DFT results

(La, Li) co-doped BaZrO₃ perovskite (1 La and 1 Li on Ba sites per 8 f.u.), most stable of the arrangements considered, mechanically free, symmetry Pm, pseudocubic a, b, c from shortest to longest by PBEsol on r2SCAN+rVV10 geometries (remark: not checked against measurements) → mean Born effective charge of La along a 4.27 e, mean Born effective charge of La along b 4.23 e, mean Born effective charge of La along c 3.90 e, mean Born effective charge of Zr along a 6.11 e, mean Born effective charge of Zr along b 6.05 e, mean Born effective charge of Zr along c 5.86 e